DFT results

1. pristine α-Al2O3(0001), surface Al atom (bonded to 3 O, and to F of the adsorbate; 0.3 Å above the adsorbate-free surface's top heavy atom) beside intact adsorbed SiF4, surface coverage 0.73 nm⁻²: r2SCAN ΔSCF on r2SCAN+rVV10 geometries (remark: its lab check passed, but had no case like this; partly dissociated, with a bond stretched by over 18%; a bond of the surface opens) Al 2p3/2 binding energy shift relative to the substrate peak 0.33 eV, initial-state term of ΔEB(Al 2p3/2) relative to the substrate line -0.21 eV, ΔBE_final(Al 2p3/2) vs. substrate peak 0.54 eV
2. low-cristobalite SiO2 (101) facet terminated by single silanols at 4.9/nm², Al atom (bonded to 3 N, and to O of the surface) of intact adsorbed Al(NMe2)3, surface coverage 0.61 nm⁻²: r2SCAN ΔSCF on r2SCAN+rVV10 geometries (remark: not checked against measurements; at best metastable, as a reacted form is lower) core-level Al 2p3/2 binding-energy shift (relative to Al bonded to 3 N in gaseous Al(NMe2)3) 0.50 eV, initial-state part of the Al 2p3/2 shift (relative to Al bonded to 3 N in gaseous Al(NMe2)3) 1.03 eV, final-state (screening) part of the Al 2p3/2 shift (relative to Al bonded to 3 N in gaseous Al(NMe2)3) -0.53 eV
3. bare (110) face of RuAl, surface Al atom (bonded to 6 Ru and 4 Al, and to Ru of the adsorbate; level with the adsorbate-free surface's top heavy atom; one of 2 alike) beside intact adsorbed (2,4-dimethylpentadienyl)(ethylcyclopentadienyl)ruthenium, surface coverage 1.00 nm⁻²: r2SCAN ΔSCF on r2SCAN+rVV10 geometries (remark: its lab check passed, but had no case like this; partly dissociated, with a bond stretched by over 18%) Al 2p3/2 binding energy shift relative to the substrate peak 0.06 eV, initial-state term of ΔEB(Al 2p3/2) relative to the substrate line 0.19 eV, ΔBE_final(Al 2p3/2) vs. substrate peak -0.13 eV
4. AlN(10-10), with one NH2 on each top Al and one H on each top N, Al atom (in C2H6Al; bonded to 2 C, and to 2 N of the surface) of the adsorbed product of the step N-H* + AlMe3 → N-AlMe2* + CH4, coverage 1.08 per nm²: HSE06 ΔSCF on r2SCAN+rVV10 geometries (remark: not checked against measurements; the product may have lower forms) ΔBE(Al 2p3/2) vs. Al bonded to 3 C in AlMe3(g) -2.17 eV